Computed values

Mn segregated to the coincidence interface between Cu(111) and Mo(110) (one solute atom per 1.11 nm², matched at 10:8 surface cells, rotated by 5.3°, Mo strained by 0.3% and -1.7%) was studied in DFT (r2SCAN) (remark: this method missed its lab check; an idealized interface, with no sites tried inside the Mo; the conductor would break within itself first), where its solute-induced change in the work of separation per solute atom in the Rice-Wang model, solute on the Mo side after fracture (negative = embrittling) equals 0.28 eV and its ΔW$_{sep}$ (solute on the Mo fracture surface) equals 0.04 J/m^2. A surface Al atom (bonded to 3 N and F; 1.8 Å below the adsorbate-free surface's top heavy atom) beside intact adsorbed acetic acid on partially F-terminated AlN(0001) (three F to every four top Al atoms) (coverage 1.00 per nm²) was studied in HSE06 ΔSCF on r²SCAN+rVV10 geometries (remark: its lab check passed, but had no case like this; the slab has an unscreened polarization field; the slab's own field lowers the top's lines by roughly 0.55 eV against the substrate's; a bond of the surface opens), where its Al 2p3/2 binding energy shift relative to the substrate peak equals 0.93 eV. Within optB88-vdW//rev-vdW-DF2, the decomposition of Ru(PF$_3$)$_2$* to Ru(PF$_3$)* + PF$_3$* on Si-covered Ru/Si-terminated RuSi(110) (CsCl structure type) at 14.4 Si/nm² (0.97 nm² cell) (remark: the same calculation in rev-vdW-DF2 missed its lab check on clean surfaces' barriers; an adsorbed state may be short-lived; the barrier may be too high, as the path starts above the reactants' lowest state; the surface itself rearranges) is found to have a reverse barrier referenced to the products adsorbed separately of 1.22 eV. CoCl$_2$* on Co/Si-terminated CoSi(100) precovered with 5.1 I*/nm² (1.17 nm² cell) was studied in rev-vdW-DF2 (remark: this method missed its lab check on clean surfaces; the layer rearranges into a higher form than its reference, and a lower one may exist; the search may have missed a lower arrangement of the layer), where its adsorption energy, with more negative values meaning stronger binding equals -2.03 eV and its change in E$_{ads}$ with respect to the pristine surface (positive = less strongly bound) equals 1.95 eV. Within DFT (PBEsol), cubic BAs (F$\bar{4}$3m, No. 216) (in shear on (001) along [110], other stresses relaxed) is found to have a shear force per unit deformed area at 1.4% shear strain of 2.10 GPa, a shear force per unit deformed area at 3.5% shear strain of 5.25 GPa, a shear force per unit deformed area at 7% shear strain of 10.4 GPa, a shear force per unit deformed area at 10.5% shear strain of 15.2 GPa, a shear force per unit deformed area at 14% shear strain of 19.6 GPa and a shear force per unit deformed area at 17.5% shear strain of 23.5 GPa. The band of the antisymmetric deformation of GeH3 bonded to Ge (2 modes per cell) at the reacting site after the step Ge2H6(g) → Ge2H5* + H* (at the two atoms of one dimer (bare Ge and bare Ge)) on (2×1) Si(001) with H termination everywhere else (2.4 nm² cell) was studied in r²SCAN+rVV10 (remark: the product may have lower forms), where its harmonic wavenumber of the lowest mode in the band equals 875 cm⁻¹, its highest harmonic frequency in the band equals 882 cm⁻¹, its harmonic wavenumber ν̃ probed by a surface-normal electric field equals 880 cm⁻¹ and its band position (harmonic, electric vector parallel to the surface) equals 875 cm⁻¹. Within r²SCAN on r²SCAN+rVV10 geometries, a surface Hf atom (bonded to 4 O, 2 F and H; 1.1 Å below the adsorbate-free surface's top heavy atom) beside intact adsorbed B2H6 on HfO$_2$(001) (monoclinic, fluorinated, bridging F: 7.6 nm⁻²) (coverage 0.95 per nm²) (remark: one of several forms of this termination; the surface is metastable, as it has a lower form; at best metastable, as a reacted form is lower) is found to have a net Bader charge of the hafnium atom in the ground state of 2.64 e and a Bader charge on core-ionised Hf, counting the hole's positive charge of 2.80 e. An F atom (bonded to 2 Zn of the surface) of reacted ClF3 (split into ClF2 (on O and Zn) and F (on Zn)) on pristine (10$\bar{1}$0)-oriented slab of wurtzite-phase ZnO (coverage 0.75 per nm²) was studied in r²SCAN ΔSCF on r²SCAN+rVV10 geometries (remark: its lab check passed, but had no case like this; other products may be lower), where its F 1s binding energy (referenced to the vacuum level of the adsorbate-free surface, calibrated to one measured line) equals 688.86 eV. Within RPBE on r²SCAN geometries, vacancy-assisted La migration in cubic ZrN (Fm$\bar{3}$m, No. 225) (on Zr's site, paired with a vacancy of Zr) (remark: not checked against measurements) is found to have a solute–vacancy binding energy (positive = attractive) of 0.05 eV. Within transition-state theory on r²SCAN+rVV10 with PBEsol's prefactor, a single Hf adatom at a close-packed step of V(110) (remark: this method missed its lab check on barriers) is found to have a hopping rate per path for step descent at 25 °C of 6.9e-16 s⁻¹, a hopping rate per path for step descent at 100 °C of 2e-10 s⁻¹, a hopping rate per path for step descent at 250 °C of 0.00035 s⁻¹ and a hopping rate per path for step descent at 400 °C of 1.0 s⁻¹. Within DFT (r2SCAN), cleavage through a sheet of Mn on Cu sites in the (100) plane of Cu (Fm-3m) (3.92 Mn per nm² or 1 per 4 primitive cells of the plane, neutral cell, cut between atomic planes 1.79 Å apart) is found to have a decohesion stress at 2.2 Å opening without atomic relaxation of 4.89 GPa. the reaction Rh(MeCp)(chd)* → Rh(MeCp)* + chd* on Rh(211) precovered with 11.2 H per nm² (1.78 nm² cell, chd: 1,3-cyclohexadiene) was studied in rev-vdW-DF2 (remark: DFT didn't follow the whole path; an earlier saddle may be higher), where its Rh-C bond length in the transition state (breaking bond) equals 3.22 Å, its magnitude of the imaginary vibrational wavenumber at the saddle point, slab kept rigid equals 126 cm⁻¹, its Q$_{ads}$^TS (Bader, net) equals -0.14 e and its ZPE difference between transition state and initial state equals -0.07 eV. the gas-phase reaction Hf(CH3)2Cp2 + SiH3OSiOSiH3 → Hf(Si(CH3)(OSiH3)2)(CH3)Cp2 (second reactant: a molecular model of a twofold Si, which is a silylene; surface modeled: silica) was studied in transition-state theory with Eckart tunneling on PBE0-D3(BJ)//ωB97X-D3(BJ) (remark: not checked against measurements; overstated, as the saddle lies below the reactants), where its log10(k$_∞$/cm³ molecule⁻¹ s⁻¹) at 100 °C equals -13.8, its log10(k$_∞$/cm³ molecule⁻¹ s⁻¹) at 200 °C equals -14.4, its log10(k$_∞$/cm³ molecule⁻¹ s⁻¹) at 300 °C equals -14.7 and its log10(k$_∞$/cm³ molecule⁻¹ s⁻¹) at 400 °C equals -15.0. Within HSE06 on r²SCAN geometries, an O atom (bonded to 1 In, 1 Ga and 1 Zn at 1.81 to 2.02 Å) in amorphous 1:1:2 indium-gallium-zinc oxide (defect-free, quenched sample 8) (remark: such values missed their lab check; a learned potential made the glass) is found to have a ¹⁷O quadrupolar coupling constant C_Q of 5.56 MHz. A Rh interstitial defect in 4H-SiC (P6$_3$mc, No. 186) (4H polytype, charge +2, spin 1/2, about Cs symmetry, nucleus: Si with 4 C at 1.85 to 1.94 Å, 2.65 Å from the atom with the most spin) was studied in r²SCAN on HSE06 geometries, where its spin-up minus spin-down electron count in the atom's Voronoi cell equals 0.006 electrons. Within LC-ωPBE-D3(BJ)/SMD//B3LYP-D4, Si-Si bond cleavage in SiH$_2$F-SiH$_3$ (a cluster model of silicon) by F⁻ in aqueous solution (3 further explicit waters, etchant at 1 mol/L, associative path) (remark: this method missed its lab check; the change with temperature is unreliable; rough, as its top isn't a saddle) is found to have a log10 k (Eyring, per bond, k in s⁻¹, 80 °C, 1 M etchant) of -0.8.